Computed values

At the r2SCAN meta-GGA level, monoclinic ScGa$_7$N$_8$ (space group Cm, #8) shows an average second-order on-site IFC of Sc atoms of 329 N/m, an average second-order on-site IFC of Ga atoms of 286 N/m and an average second-order on-site IFC of N atoms of 290 N/m.

At the r2SCAN meta-GGA level, monoclinic samarium hydroxide sulfate (space group P2$_1$/c, #14) shows an average second-order on-site IFC of Sm atoms of 208 N/m, an average second-order on-site IFC of H atoms of 278 N/m, an average second-order on-site IFC of S atoms of 1259 N/m and an average second-order on-site IFC of O atoms of 374 N/m.

At the r2SCAN meta-GGA level, monoclinic Cu$_2$CdSiTeS$_3$ (space group Cm, #8) shows an average second-order on-site IFC of Cu atoms of 56 N/m, an average second-order on-site IFC of Cd atoms of 83 N/m, an average second-order on-site IFC of Si atoms of 246 N/m, an average second-order on-site IFC of Te atoms of 150 N/m and an average second-order on-site IFC of S atoms of 151 N/m.

At the r2SCAN meta-GGA level, rhombohedral CsTe$_2$O$_6$ (space group R$\bar{3}$m, #166) shows an average second-order on-site IFC of Cs atoms of 26 N/m, an average second-order on-site IFC of Te atoms of 554 N/m and an average second-order on-site IFC of O atoms of 186 N/m.

At the r2SCAN+rVV10 level, tetragonal thallium gallium telluride (space group I4/mcm, #140) shows an average second-order on-site IFC of Tl atoms of 22 N/m, an average second-order on-site IFC of Ga atoms of 116 N/m and an average second-order on-site IFC of Te atoms of 86 N/m.

At the r2SCAN meta-GGA level, monoclinic BiCuO$_3$ (space group P2$_1$/c, #14) shows an average second-order on-site IFC of Bi atoms of 189 N/m, an average second-order on-site IFC of Cu atoms of 416 N/m and an average second-order on-site IFC of O atoms of 186 N/m.

At the r2SCAN+U level, rhombohedral ZnMnSn$_2$O$_6$ (space group R3, #146) shows an average second-order on-site IFC of Zn atoms of 115 N/m, an average second-order on-site IFC of Mn atoms of 138 N/m, an average second-order on-site IFC of Sn atoms of 424 N/m and an average second-order on-site IFC of O atoms of 202 N/m.

At the r2SCAN+U level, AgCoPO4 (space group P-1) shows an average second-order on-site IFC of Ag atoms of 72 N/m, an average second-order on-site IFC of Co atoms of 165 N/m, an average second-order on-site IFC of P atoms of 953 N/m and an average second-order on-site IFC of O atoms of 323 N/m.